- BiCa2As [P4/mmm], (110) face, 10.0 Å thick film: DFT-HSE06 (remark: doubtful: it includes the strain energy of another functional's geometry) E_surf 0.5 J/m²
- vacancy-ordered double perovskite SnCs2Br6: PBE0@PBE calculated Eg 3.2 eV
- TaPt3Se8 [P-3m1], neutral Pt vacancy (site 1 of 2), 36-atom cell, from the pure elements: HSE06+D3(BJ) (remark: doubtful: it includes the strain energy of another functional's geometry) formation energy 4.8 eV
- rhombohedral KNbO3 [R3m]: HSEsol calculated maximum gap around the Fermi energy 3.623 eV, calculated HOMO-LUMO gap 3.623 eV